{"compound": "orthorhombic Na4LiH5(010)", "space_group": "Immm, #71", "method": "r²SCAN", "specific surface energy [J m-2]": 0.25}
{"compound": "Si3N4", "space_group": "Pmn21", "system": "(010) surface", "method": "r²SCAN", "specific surface energy [J m-2]": 2.38, "measured": "Si3N4 (phase not stated): mean surface energy 1.8 J/m² (clean powder)"}
{"compound": "rhombohedral Ba2Sb2Te3(11-26)", "space_group": "R-3m, #166", "method": "r2SCAN+rVV10", "remark": "perhaps lowered by a distortion", "specific surface energy [J m-2]": 0.46}
{"compound": "pyrochlore cadmium pyrotantalate(211)", "method": "r²SCAN", "specific surface energy [J m-2]": 1.80}
{"compound": "tetragonal TmFePt6(113)", "space_group": "P4/mmm, #123", "method": "r²SCAN", "specific surface energy [J m-2]": 1.99}
{"compound": "Mn11W3N14", "space_group": "C2", "system": "(001) surface", "method": "r²SCAN", "specific surface energy [J m-2]": 1.72}
{"compound": "cubic NbVMn4(111)", "space_group": "F-43m, #216", "method": "r²SCAN", "specific surface energy [J m-2]": 2.15}
{"compound": "VMn4B3", "space_group": "I4/mcm", "system": "(201) surface", "method": "r²SCAN", "specific surface energy [J m-2]": 2.85}
{"compound": "tetragonal MgHgSe2(100)", "space_group": "I-42d, #122", "method": "r2SCAN+rVV10", "specific surface energy [J m-2]": 0.49}
{"compound": "hexagonal KBa2BiFe4O10(10-10)", "space_group": "P63mc, #186", "method": "r²SCAN", "specific surface energy [J m-2]": 0.63}
{"compound": "monoclinic LiInAlSi2N5(20-1)", "space_group": "P21, #4", "method": "r²SCAN", "specific surface energy [J m-2]": 1.98}
{"compound": "triclinic K2SiC23N(PF6)F6(001)", "space_group": "P1, #1", "system": "another cut of the same face", "method": "r2SCAN+rVV10", "remark": "may be polar", "specific surface energy [J m-2]": 0.25}
{"compound": "ZnWN2", "space_group": "P63/mmc", "system": "(0001) surface", "method": "r²SCAN", "specific surface energy [J m-2]": 1.51}
{"compound": "V3Sn", "space_group": "Pm-3n", "system": "(211) surface", "method": "r²SCAN", "specific surface energy [J m-2]": 1.95}
{"compound": "monoclinic CdSnSb2(021)", "space_group": "P21/c, #14", "method": "r2SCAN+rVV10", "remark": "perhaps lowered by a distortion", "specific surface energy [J m-2]": 0.38}
{"compound": "orthorhombic CaAgBi(100)", "space_group": "Pnma, #62", "method": "r2SCAN+rVV10", "specific surface energy [J m-2]": 0.81}